DFT results

Formula & Symmetry & System & Theory & Remark & ΔE_sub [eV] \\
\hline
intermetallic PtCu3 & Pm-3m, No. 221 & Be-on-Cu substitution (Be_Cu), 1 in 24 & HSE & - & -0.75 \\
Au3Cu & Pm-3m & Ag substituting for Au, 1 in 24 & r²SCAN+D3(BJ)-ATM+SOC & doubtful: it includes the strain energy of another functional's geometry & 0.00 \\
iridium palladium arsenide (IrPd3As8) & R-3, No. 148 & Sb-on-As substitution (Sb_As) (next to 1 As and 3 Pd), 1 in 16 & GGA-PBEsol & - & 0.19 \\
La5Y3Sb8 & R-3m & Hf substituting for Y, 1 in 6 & optB88-vdW & doubtful: it includes the strain energy of another functional's geometry & 1.60 \\
cobalt nickel silicide (CoNiSi4) & Pmmn, No. 59 & Ru-on-Co substitution (Ru_Co), 1 in 4 & WC & doubtful: it includes the strain energy of another functional's geometry & 0.86 \\
intermetallic Co5Al6 & C2/m, No. 12 & Fe-on-Co substitution (Fe_Co) (14-fold site), 1 in 15 & HSE & - & 1.05 \\
TeSe2 & C2, No. 5 & Ga-on-Te substitution (Ga_Te), 1 in 8 & rVV10 & - & -0.45 \\
ordered SnS1.2Se0.8 & Cm, No. 8 & In-on-Sn substitution (In_Sn) (next to 6 S), 1 in 10 & rVV10 & doubtful: it relaxed to a cell whose proportions differ from the given one's by over 8% & 0.34 \\
Si6C5Ge & C222, No. 21 & P-on-C substitution (P_C) (site 3 of 3), 1 in 20 & HSE & doubtful: it includes the strain energy of another functional's geometry & 0.78 \\
CdZnTe2 & P3m1 & Ag substituting for Zn, 1 in 9 & GGA-PBEsol & - & 1.06 \\
strontium calcium niobium oxide (SrCaNb2O6) & I-42m, No. 121 & Mg-on-Ca substitution (Mg_Ca), 1 in 4 & optB88-vdW & doubtful: it includes the strain energy of another functional's geometry & 2.43 \\
TiSi2 (titanium disilicide) & P3_212, No. 153 & Pb-on-Ti substitution (Pb_Ti), 1 in 9 & r²SCAN & - & 5.28 \\
B8N3P4As & Pmm2, No. 25 & Ge-on-B substitution (Ge_B) (site 1 of 6), 1 in 32 & SCAN+rVV10 & doubtful: it includes the strain energy of another functional's geometry & 2.90 \\
intermetallic Zr4NbAu3 & P4/mmm, No. 123 & Cd-on-Au substitution (Cd_Au) (8-fold site), 1 in 12 & r²SCAN & - & 0.91 \\
Cd3PCl3 & Pm, No. 6 & As-on-P substitution (As_P), 1 in 4 & HSE & doubtful: it includes the strain energy of another functional's geometry & -0.01 \\
TiCo6P4 & P-6m2 & S substituting for P (6-fold site), 1 in 12 & GGA-PBEsol & - & 0.79 \\
titanium vanadium oxide (TiVO3) & P1, No. 1 & Zr-on-Ti substitution (Zr_Ti) (site 3 of 4), 1 in 8 & WC & not the ground state; doubtful: it includes the strain energy of another functional's geometry & 0.05 \\
CaC2-type yttrium dicarbide & - & Nb-on-Y substitution (Nb_Y), 1 in 8 & r²SCAN & - & 2.72 \\
intermetallic Nb3Mo13 & Pm-3m, No. 221 & Re-on-Mo substitution (Re_Mo) (site 3 of 4), 1 in 26 & rev-vdW-DF2 & doubtful: it includes the strain energy of another functional's geometry & 0.00 \\
Rb2VCl5Br & I4mm, No. 107 & Cr-on-vanadium substitution (Cr_V), 1 in 4 & MACE-MPA-0 (machine-learned potential) & - & 0.99 \\
sulphotsumoite (Bi3Te2S) & - & Zn-on-Bi substitution (Zn_Bi) (next to 3 S), 1 in 18 & PET-OMAD-S (machine-learned potential) & doubtful: it includes the strain energy of another functional's geometry & 0.02 \\
tilasite (CaMgAsO4F) & - & P-on-As substitution (P_As), 1 in 4 & HSE & - & -3.95 \\
intermetallic Ca4AlSn3 & C2/c, No. 15 & Zr-on-Ca substitution (Zr_Ca), 1 in 16 & r²SCAN+D3(BJ)-ATM & - & 1.52 \\
scandium palladium silicide (ScPd5Si) & P4/mmm, No. 123 & Ni-on-Si substitution (Ni_Si), 1 in 4 & r²SCAN & - & 3.54 \\
cobalt silicide (Co3Si) & P6_3/mmc, No. 194 & Cr-on-Co substitution (Cr_Co), 1 in 18 & HSE & doubtful: it includes the strain energy of another functional's geometry & -9.61 \\
SrTiO3 (STO) & Imma, No. 74 & Ta-on-Ti substitution (Ta_Ti), 1 in 6 & GGA-PBEsol & - & 0.66 \\
Ga2AlN2P & P6_3mc, No. 186 & Si-on-P substitution (Si_P), 1 in 6 & r²SCAN & - & 1.57 \\
IrSnSe4 & C2/m & S substituting for Se (next to 1 Ir and 2 Sn), 1 in 24 & PET-OMat-S (machine-learned potential) & doubtful: it includes the strain energy of another functional's geometry & 0.00 \\
TaWSe2Te2 & P3m1, No. 156 & Cl-on-Se substitution (Cl_Se) (site 2 of 4), 1 in 12 & HSE & doubtful: it includes the strain energy of another functional's geometry & -0.59 \\
strontium zinc phosphide (SrZn2P2) & I4/mmm, No. 139 & Al-on-Zn substitution (Al_Zn), 1 in 10 & r²SCAN & - & 0.34 \\
chalcopyrite copper indium telluride & - & Zr-on-Cu substitution (Zr_Cu), 1 in 8 & mBEEF & doubtful: it includes the strain energy of another functional's geometry & 0.58 \\
Fr2LiYAt6 & Fm-3m, No. 225 & Se-on-At substitution (Se_At), 1 in 24 & PET-MAD-S 1.6 (machine-learned potential) & - & 0.91 \\